First-principles data

a 4-layer stack of MoS2 in AbA BcB CbC BaB stacking (sites lettered from the bottom, anions in capitals) was studied in DFT (LDA) (remark: not checked against measurements), where its van der Waals gap between the facing atomic planes of layers 1 and 2 from the bottom equals 2.893 angstrom, its van der Waals gap between the facing atomic planes of layers 2 and 3 from the bottom equals 2.930 angstrom and its van der Waals gap between the facing atomic planes of layers 3 and 4 from the bottom equals 2.895 angstrom.